We ran HSE06 on Tl(HF)2(AsF6)F2 (P21/c, no. 14) and found that its calculated direct gap E_g^dir is 3.95 eV, its calculated E_g^SOC is 3.91 eV and its calculated smallest same-k valence-to-conduction gap with SOC is 3.91 eV. We ran HSE06 on KScTeSe (R3m, no. 160) and found that its calculated direct gap E_g^dir is 2.37 eV, its calculated E_g^SOC is 1.36 eV and its calculated smallest same-k valence-to-conduction gap with SOC is 2.09 eV. When Tl2UI4F2 (C2/m, no. 12) is calculated with HSE06, the calculated direct gap E_g^dir is 3.34 eV. We ran HSE06 on Sc(TeO3)F (Pnna, no. 52) and found that its calculated direct gap E_g^dir is 4.76 eV, its calculated E_g^SOC is 4.56 eV and its calculated smallest same-k valence-to-conduction gap with SOC is 4.73 eV. When CdIrCl6 (C2, no. 5) is calculated with HSE06, the calculated direct gap E_g^dir is 0.94 eV. We ran HSE06 on KBeInF6 (P21/m, no. 11) and found that its calculated direct gap E_g^dir is 7.53 eV and its calculated E_g^SOC is 7.42 eV. When AuAsSe4 (P-1, no. 2) is calculated with HSE06, the calculated direct gap E_g^dir is 1.76 eV, the calculated E_g^SOC is 1.53 eV and the calculated smallest same-k valence-to-conduction gap with SOC is 1.78 eV. When NaYb(BH4)4 (C2/c, no. 15) is calculated with HSE06, the calculated direct gap E_g^dir is 4.30 eV. We ran HSE06 on C26H26BrN3O3 (P1, no. 1) and found that its calculated direct gap E_g^dir is 3.18 eV and its calculated E_g^SOC is 3.16 eV. We ran HSE06 on yttrium oxide nitrate (Pcca, no. 54) and found that its calculated direct gap E_g^dir is 4.58 eV and its calculated E_g^SOC is 4.53 eV. When K3AgMo2O8 (P-3m1, no. 164) is calculated with r²SCAN, the calculated direct gap E_g^dir is 3.63 eV. When CoICl (Pna21, no. 33) is calculated with HSE06, the calculated direct gap E_g^dir is 3.18 eV and the calculated E_g^SOC is 3.11 eV. We ran HSE06 on Sr2YWO6 (P21/c, no. 14) and found that its calculated direct gap E_g^dir is 1.19 eV. When Ag2BiAsS4 (Imma, no. 74) is calculated with HSE06, the calculated direct gap E_g^dir is 1.57 eV, the calculated E_g^SOC is 0.57 eV and the calculated smallest same-k valence-to-conduction gap with SOC is 1.51 eV. When Mg3Se2S (Cc, no. 9) is calculated with HSE06, the calculated direct gap E_g^dir is 3.85 eV and the calculated E_g^SOC is 3.76 eV. When Ba6Bi2SbAs (P21/c, no. 14) is calculated with HSE06, the calculated direct gap E_g^dir is 1.13 eV, the calculated E_g^SOC is 0.88 eV and the calculated smallest same-k valence-to-conduction gap with SOC is 0.88 eV.